Calculated properties

When orthorhombic Sr3Se2S (Immm, #71) is calculated with r2SCAN+rVV10, the per-atom electron population of the occupied Se(4p) states is 5.5, the occupied Se 4p band center relative to the valence band maximum is -1.14 eV, the per-atom electron population of the occupied S(3p) states is 5.5 and the occupied S 3p band center relative to the valence band maximum is -1.32 eV.
We ran DFT (r2SCAN) on RbKRuO4 (P21/m) and found that its magnitude of CQ(K) is 2.42 MHz, its position of the highest-frequency peak in the potassium NQR spectrum is 1.21 MHz, its zz component of the Ru electric-field-gradient tensor in its principal axis system is -1.40 ×10²¹ V/m², its asymmetry parameter of the electric field gradient at Ru is 0.57, its magnitude of CQ(Ru) is 15.5 MHz and its position of the highest-frequency peak in the ruthenium NQR spectrum is 4.41 MHz.
We ran DFT (r2SCAN) on monoclinic YWO4Br (C2/m, #12) and found that its theoretical bandgap is 2.60 eV.
We ran DFT (r2SCAN) on tetragonal Mg2Pd9Sn (P4/mmm, #123) and found that its interband ε2 at 0.5 eV is 113, its interband ε2 at 0.75 eV is 71, its interband ε2 at 1 eV is 37, its interband ε2 at 1.25 eV is 26, its interband ε2 at 1.5 eV is 26 and its interband ε2 at 2 eV is 22.
When Rb2PbRh3F12 (R-3m) is calculated with hybrid DFT (HSE06), the theoretical band gap in one spin channel is 3.55 eV.
We ran DFT (r2SCAN) on tetragonal La5Au2Ga (I4/mcm, #140) and found that its total spin magnetization with SOC is 0.96 μB per formula unit.
When the 119Sn Mössbauer resonance in orthorhombic Sn3Se (Pmm2, #25) is calculated with r2SCAN+rVV10, the average isomer shift relative to CaSnO3 or SnO2 is 2.65 mm/s.
We ran DFT (r2SCAN) on Mg6Ag2Al (Immm) and found that its per-atom electron population of the occupied Ag(4d) states is 9.9, its occupied Ag 4d band center relative to the Fermi level is -5.72 eV, its per-atom electron population of the occupied Al(3p) states is 3.6 and its occupied Al 3p band center relative to the Fermi level is -2.60 eV.
When orthorhombic PuI2Cl (Immm, #71) is calculated with r2SCAN+rVV10, the average Bader volume per Pu atom is 22.0 Å³, the average Bader volume per I atom is 51.2 Å³ and the average Bader volume per Cl atom is 35.6 Å³.
We ran DFT (r2SCAN) on rhombohedral Ba2AlTaS6 (R-3m, #166) and found that its per-atom electron population of the occupied Ba(5p) states is 6.0, its occupied Ba 5p band center relative to the valence band maximum is -12.82 eV, its per-atom electron population of the occupied Al(3p) states is 1.8, its per-atom electron population of the occupied Ta(5d) states is 3.6, its per-atom electron population of the occupied S(3p) states is 4.9 and its occupied S 3p band center relative to the valence band maximum is -2.60 eV.
We ran r2SCAN+rVV10 shifted to the HSE06 gap on tetragonal KLu(C2O4)2·4H2O (I41/a, #88) and found that its direct absorption edge (α = 1 μm⁻¹) is 5.75 eV, its theoretical absorption onset energy minus bandgap is 0.46 eV, its direct absorption edge (α = 10 μm⁻¹) is 6.45 eV, its direct absorption coefficient at 589 nm is 0.00 per μm and its ideal solar conversion efficiency of a 0.5 micron thick PV cell without phonon-assisted absorption is 0.0 %.
When triclinic C9H8ClN9O6 (P-1, #2) is calculated with r2SCAN+rVV10, the V/N is 10.4 Å³/atom.
Measurements on Ag (Fm-3m) find a Young's modulus of 82.7 GPa (isotropic) and a bulk modulus of 101 GPa. Measurements on Ag (cubic close-packed, Fm-3m) find a density of 10.5 g/cm³. Measurements on Ag (fcc, Fm-3m) find a shear modulus of 28 GPa. Measurements on Ag (phase not stated) find a Poisson's ratio of 0.37 (drawn, annealed). When 4H hexagonal elemental silver is calculated with DFT (r2SCAN), the shear modulus μ is 27.0 GPa, the Young's modulus is 74.4 GPa, the Poisson's ratio ν is 0.38, the mass density is 10.3 g/cm^3, the bulk modulus of elasticity is 103 GPa and the elastic anisotropy (universal index) is 0.47.
We ran DFT (r2SCAN) on orthorhombic Mg5ZrAg6 (Immm, #71) and found that its enthalpy of formation is -0.14 eV atom⁻¹.
We ran r2SCAN+rVV10 shifted to the HSE06 gap on C4H10CdCl4F6N2 (C2/c) and found that its refractive index n at 589 nm for polarisation normal to (100) is 1.61, its refractive index nc at 589 nm is 1.63 and its refractive index for 589 nm light polarised parallel to the b-axis is 1.64.
When triclinic AgFeBrCl3 (P1, #1) is calculated with hybrid DFT (HSE06), the theoretical bandgap is 2.81 eV.
When hexagonal W2MoSe2S4 (P-6m2, #187) is calculated with r2SCAN+rVV10, the m*_DOS (electrons) is 1.9 m_0, the conduction-band effective DOS at room temperature is 6.7e+19 cm⁻³, the ΔE to next CB is 0.00 eV, the hole mass is 0.84 m_0, the in-plane hole effective mass is 0.84 m_0 and the valence-band density-of-states effective mass is 0.80 m_0.
When triclinic WTeCl9 (P-1, #2) is calculated with r2SCAN+U+rVV10, the average Bader volume per W atom is 11.7 Å³, the average Bader volume per Te atom is 19.0 Å³ and the average Bader volume per Cl atom is 29.3 Å³.
We ran DFT (r2SCAN) on orthorhombic LaCoC2 (Amm2, #38) and found that its magnitude of CQ(Co) is 108 MHz, its position of the highest-frequency peak in the cobalt NQR spectrum is 22.9 MHz, its zz component of the C electric-field-gradient tensor in its principal axis system is -3.16 ×10²¹ V/m² and its asymmetry parameter of the electric field gradient at C is 0.95.
When monoclinic BaPtAs2 (Cm, #8) is calculated with r2SCAN+rVV10, the interband absorption onset energy is 0.85 eV, the total solar absorptance of an opaque surface is 57 %, the light transmittance τv of a 10 nm layer is 30 %, the width of the energy range where the principal components of Re ε differ in sign is 0.00 eV and the absorptive part ε2 of the interband dielectric function averaged from 800 to 2500 nm is 7.6.
We ran DFT (r2SCAN) on tetragonal LiLa2Rh4P3 (P-4m2, #115) and found that its zz component of the Li electric-field-gradient tensor in its principal axis system is 0.09 ×10²¹ V/m², its asymmetry parameter of the electric field gradient at Li is 0.00, its magnitude of CQ(Li) is 0.091 MHz, its position of the highest-frequency peak in the lithium NQR spectrum is 0.046 MHz, its zz component of the La electric-field-gradient tensor in its principal axis system is -6.68 ×10²¹ V/m² and its asymmetry parameter of the electric field gradient at La is 0.32.
We ran DFT (r2SCAN) on tetragonal Pd5InAl2 (I4/mmm, #139) and found that its per-atom electron population of the occupied Al(3p) states is 2.1 and its occupied Al 3p band center relative to the Fermi level is -4.42 eV.
When CaMn4P12 (Im-3) is calculated with DFT (r2SCAN), the enthalpy of formation is -0.43 eV atom⁻¹.
When Rb2ZrAs2S6 (P-3) is calculated with r2SCAN+rVV10, the V/N is 26.9 Å³/atom.
When SrPdCu2 (Pmmn) is calculated with DFT (r2SCAN), the average Bader volume per Sr atom is 20.3 Å³, the average Bader volume per Pd atom is 25.5 Å³ and the average Bader volume per Cu atom is 17.4 Å³.
We ran r2SCAN+rVV10 on monoclinic Tl3Tb2BiSe6 (C2/m, #12) and found that its m*_DOS (electrons) is 0.33 m_0, its conduction-band effective DOS at room temperature is 4.7e+18 cm⁻³, its ΔE to next CB is 0.73 eV, its hole mass is 0.36 m_0, its valence-band density-of-states effective mass is 0.38 m_0 and its effective density of states at the valence band edge at room temperature is 5.8e+18 cm⁻³.
We ran DFT (r2SCAN) on MnPaPu2O8 (P-1) and found that its E_above_hull is 64 meV per atom, its cohesive energy per atom is 6.52 eV atom⁻¹, its mass density is 9.80 g/cm^3 and its ΔEf with SOC is -3.319 eV atom⁻¹.
We ran r2SCAN shifted to the HSE06 gap on monoclinic Ca2NiH4 (C2/c, #15) and found that its refractive index n (λ → ∞) is 2.31, its high-frequency dielectric constant is 5.34, its n(589 nm) is 2.68, its long-wavelength Δn is 0.064, its birefringence value (Δn) at λ = 589 nm is 0.219 and its direct absorption edge (α = 1 μm⁻¹) is 2.23 eV.
We ran r2SCAN+rVV10 on orthorhombic BaAg2SbTe4 (I222, #23) and found that its real part of the dielectric constant at a wavelength of 633 nm is 8.0 and its imaginary relative permittivity (2nk) at 633 nm is 9.5.
We ran DFT (r2SCAN) on tetragonal CrFeRh6 (P4/mmm, #123) and found that its enthalpy of formation is -0.13 eV atom⁻¹.
When orthorhombic BaAs2Te4 (Fdd2, #43) is calculated with r2SCAN+rVV10, the m*_DOS (electrons) is 1.3 m_0, the conduction-band effective DOS at room temperature is 3.6e+19 cm⁻³, the ΔE to next CB is 0.66 eV, the hole mass is 0.86 m_0, the valence-band density-of-states effective mass is 1.5 m_0 and the effective density of states at the valence band edge at room temperature is 4.5e+19 cm⁻³.
When cubic ZnIn2S4 (Fd-3m) is calculated with DFT (r2SCAN), the m*_DOS (electrons) is 0.15 m_0, the conduction-band effective DOS at room temperature is 1.5e+18 cm⁻³, the ΔE to next CB is 0.16 eV, the hole mass is 1.6 m_0, the valence-band density-of-states effective mass is 10 m_0 and the effective density of states at the valence band edge at room temperature is 8e+20 cm⁻³.